Calculated properties

DFT-PBEsol gives the tetragonal FeRhNi2 (100) surface [I4/mmm] (t_film = 5.3 Å) a surface energy of 2.68 J/m².
DFT-r2SCAN predicts that substitutional Nb on the Ti site (site 2 of 3) in monoclinic MgTi5Ni6 [C2/m] (1 out of 10) has a substitution energy of 0.67 eV.
DFT-r2SCAN gives the tetragonal Ba2GeO4 (001) surface [I4/mmm] (t_film = 12.9 Å) a theoretical band gap of 2.53 eV.
MACE-MPA-0 (machine-learned potential) predicts that a neutral Pd monovacancy (site 4 of 5) in tetragonal WMnPd14 [P4/mmm] (32-site supercell, all Δμ = 0 relative to the elemental phases) has a defect formation energy of 1.41 eV.
HSE12s predicts that the hexagonal Zr4SnPN2 (11-20) surface [P-6m2] (t_film = 5.0 Å) (remark: doubtful: it includes the strain energy of another functional's geometry) has a surface energy of 1.72 J/m².
DFT-r2SCAN gives tetragonal Sc8CoAu5Cu2 [I4/mmm] (remark: doubtful: it includes the strain energy of another functional's geometry) an energy of formation of -0.65 eV per atom.
DFT-HSE06 gives the (010) surface of ScZr2Au6 [C2/m] (15.3 Å film) a work function of 4.51 eV.
MACE-MPA-0+D3(BJ) (machine-learned potential) predicts that the (010) surface of Ag2CdSiS3Se [Cm] (3.9 Å film) has a surface energy of 0.56 J/m².
HLE17 predicts that a neutral vanadium interstitial in trigonal RbCaVCl6 [P312] (27-atom supercell) has a net spin moment of the cell of 11 μB and a largest spin moment on one atom of 2.794 μB.
DFT-r2SCAN gives the orthorhombic CdTe (001) surface [Pnma] (t_film = 15.3 Å) an ionization potential of 5.51 eV. Experiment gives CdTe (phase not stated) an ionisation energy of 5.78 eV (photothreshold).
CAM-B3LYP predicts that hexagonal RaIn2P2 [P63/mmc] has a theoretical widest gap near the Fermi level of 2.675 eV and a theoretical gap between filled and empty levels of 2.675 eV.
MACE-MPA-0 (machine-learned potential) predicts that substitutional Hf on the Ca site in tetragonal Ca6YSe8 [I4/mmm] (1 out of 12) has a substitution energy of 0.54 eV.